Calculated properties

## rhombohedral CoPtCu₅ (R3m), biaxial ε_∥ = +2.4%, (0001) plane
TM results
magnetic moment: 0.24 μB/atom

## Fe7Pt2Co5 (P4/mmm)
r²SCAN results
magnetic moment: 2.16 μB/atom